Calculations on an interstitial W in fluorinated silica glass (SiOF) containing 7% F (charge state 0, averaged over cells) with DD-PBE0 on r²SCAN geometries (remark: not checked against measurements; the glass is a bond-switching model; a lower path may be missing; an electronic state is unsure) yield a barrier to migrate 10 Å from its lowest site of 2.99 eV.
With r²SCAN+rVV10 on r²SCAN geometries, we obtain for an Sn atom dissolved interstitially in amorphous TiO2 (charge state +4, averaged over cells) (remark: not checked against measurements; a learned potential made the glass; a lower path may be missing) a barrier to migrate 10 Å from its lowest site of 3.06 eV.
Calculations on an interstitial Cu atom in OSG (SiCOH) with two methyl groups per three Si atoms (charge state 0, averaged over cells) with HSE06 on r²SCAN geometries (remark: not checked against measurements; the glass is a bond-switching model; charge or spin leaves the guest in some cells; a lower path may be missing) yield a barrier to migrate 10 Å from its lowest site of 1.06 eV.
Calculations on an Ca atom dissolved interstitially in amorphous ZrO2 (charge state +2, averaged over cells) with HSE06 on r²SCAN geometries (remark: not checked against measurements; a learned potential made the glass; a lower path may be missing) yield a barrier to migrate 10 Å from its lowest site of 4.05 eV.